Calculations on Ca3Mg7Pd4 [C2/m] with r²SCAN yield a resistivity times mean free path along worst axis of 20.9 ×10⁻¹⁶ Ω m².